Calculated properties

Compound; System; Theory; Shortest Co-Co bond distance [Å]; max. Co-Co bond distance [Å]; Cobalt–carbon bond distance to the adsorbate [Å]; Cobalt–ruthenium bond distance to the adsorbate [Å]
bare Co(0001); "surface Co atom (bonded to 9 Co, and to 2 C and Ru of the adsorbate; 0.1 Å above the adsorbate-free surface's top heavy atom) beside intact adsorbed tricarbonyl(1,3-cyclohexadiene)ruthenium, coverage 1.19 per nm²"; r²SCAN+rVV10; 2.41; 2.59; 2.06; 2.57